DFT results

formula  symmetry  case  measured  method  result
GaBNSb  Pmm2  P = 6 GPa  -  rev-vdW-DF2  lattice constant a 2.670 Å; lattice constant b 3.004 Å; lattice constant c 7.482 Å; density 5.987 g/cm³; mean distance to the nearest neighbour 1.909 Å; shortest distance from Sb to its first shell of neighbours 2.530 Å
ordered TiSi0.5Ge0.5  P2/m  -1.2% uniaxial deformation along [100]  -  PET-OMat-S (machine-learned potential)  volume 15 Å³ per atom
SnMoSe4  P-6m2  -  -  DFT (r2SCAN)  density of states within about 0.2 eV of the Fermi level 0.230 states/eV per atom
ordered CoW0.5Mo0.5O4  P2  -3.6% uniaxial deformation along [100]  -  HSE03  largest spin moment on one atom 2.700 μB
B2 AgMg  Pm-3m  -  C11 = 85.35 GPa (beta', single crystal, 200 K), C12 = 56.35 GPa (beta', single crystal, 300 K)  SCAN  density of states within about 0.2 eV of the Fermi level 0.268 states/eV per atom; mean Fermi velocity 13.50 10⁵ m/s; shear modulus (Hill average) 37.10 GPa; Young's modulus (Hill average) 96.05 GPa; elastic constant C11 104.1 GPa; elastic constant C12 64.79 GPa
Pb2ZrSnO6  I4/m  -  -  HSE06@PBE  calculated band gap 3.4 eV
SnCu  P4/mmm  using the AlCu cell parameters  -  WC  calculated band gap 0.0 eV
NbReS4  P-6m2  -  -  rev-vdW-DF2  volume 18 Å³ per atom